DFT results

| formula | system | theory | remark | result |
|---|---|---|---|---|
| vacuum-separated ZrO$_2$ (001) slab containing 6 cation layers and constructed from the monoclinic structure (space group P21/c) | surface cell: 2 × 1, adsorbates: none | one-shot HSE06 on r2SCAN+rVV10 orbitals and geometries | not checked against measurements | specific surface energy (mean of both faces) 1.4 J m⁻²; relative energy ΔE referenced to monoclinic P21/c bulk 401.1 meV per cation |
| free-standing (001) slab of nonpolar orthorhombic (Pbcn) HfO$_2$ with 5 cation layers | pristine surface, indexed using lattice parameters 4.9, 5.7 and 5.2 Å | one-shot HSE06 on r2SCAN+rVV10 orbitals and geometries | not checked against measurements | specific surface energy (mean of both faces) 1.7 J m⁻²; relative energy ΔE referenced to monoclinic P21/c bulk 644.9 meV per cation; ΔE$_{bulk}$ of the parent phase relative to the m-phase (P21/c) 65.4 meV per cation |
| a free-standing (110) film of 8 cation layers cut from monoclinic (P21/c) Hf0.5Zr0.5O2 | Hf and Zr in alternate planes, at -1.5% biaxial strain, bare | one-shot HSE06 on r2SCAN+rVV10 orbitals and geometries | not checked against measurements | specific surface energy (mean of both faces, relative to the equally strained crystal) 1.5 J m⁻²; total energy referenced to the zero-strain bulk monoclinic phase (space group P21/c) 455.8 meV per cation; E$_{rel}$ of the parent bulk at equal strain (ref. unstrained bulk m-phase, P21/c) 21.8 meV per cation |